DFT results

monoclinic Mg₃PBrI₂ [No. 6] by GGA-PBEsol -> lowest q = 0 optical phonon frequency ν_opt (minus sign if imaginary) 27.01 1/cm, ε∞ (isotropic average) 4.290, directionally averaged long-wavelength refractive index 2.071
monoclinic In₃GaNP₂As [No. 6] by r²SCAN -> formation energy per atom -0.3 eV atom⁻¹
trigonal RbAu₃Te₂ (rubidium gold telluride) [No. 164] by DFT-LDA (remark: doubtful: it relaxed to a cell whose proportions differ from the given one's by over 8%) -> incompressibility 19 GPa
orthorhombic Hf₂TaNbC₄ (hafnium tantalum niobium carbide) [No. 65] by r²SCAN -> electronic density of states near the Fermi level (within about 0.2 eV) 0.270 states/eV per atom